First-principles data

- Cu2HfSeTe2 (C2/m, no. 12), F_Te, 4i site at (0.42, 0, 0.63), under the growth conditions most favorable for the defect: r²SCAN with HSE06 band edges formation energy for E_F in the middle of the band gap 1.93 eV
- Cd3ZnTe4 (P-43m), Te on Zn's site, in the growth that favours it most: r²SCAN+rVV10 with HSE06 band edges formation energy for E_F in the middle of the band gap 1.49 eV